DFT results

Within HISS, an O dangling bond (backed by one Si) near the interface of SiO2 on Si(001) (model 4) (7.4 Å into the amorphous SiO2 from interface 1) (remark: one site in one model; the same calculation in HSE06 missed its lab check) is found to have a (0/-1) charge transition level above the Si VBM of 0.31 eV.